formula	symmetry	method	remark	E$_{form}$ [eV atom⁻¹]	observed
BaSiTe3	C2/m	HSE06	-	-0.86	-
Y$_{2}$Al$_{2}$Se	R-3m	PET-OMat-S (machine-learned potential)	-	-0.99	-
PdCd2	I4/mcm	PBEsol	-	-0.27	-
PbS2Se2Si	#5	r2SCAN	-	-0.40	-
ordered GaTe$_{0.5}$Se$_{0.5}$	P4mm	optB88-vdW	-	-0.34	-
LaRuGe	P4/nmm	PBEsol	-	-0.69	-
AgPN$_{2}$	I-42d	PBEsol	doubtful: two programs disagree under PBEsol	-0.14	-
ordered In$_{0.5}$Ga$_{0.5}$As$_{0.5}$Sb$_{0.5}$	P2$_{1}$/m	TM	doubtful: it includes the strain energy of another functional's geometry	0.00	-
In3AlAs3Sb	Pmm2	r2SCAN	-	-0.38	-
ordered Hf$_{0.5}$Ti$_{0.5}$GeO$_{4}$	Cmm2	PBEsol	-	-2.46	-
HfSi2C3	Imm2	HSE06	-	-0.12	-
AlAsSnSe	P3m1	rSCAN	doubtful: it includes the strain energy of another functional's geometry	-0.44	-
pyrite-type lead(IV) oxide	-	r2SCAN	-	-0.93	PbO2 (P42/mnm): formation enthalpy -0.955 eV/atom (298 K)
PdAuAgSn	I-4m2	r2SCAN	-	-0.19	-
ordered TiS$_{1.5}$Te$_{0.5}$	Pmn2$_{1}$	rev-vdW-DF2	-	-1.36	-
barium aluminum tantalate	P4/mmm	r2SCAN	-	-3.29	-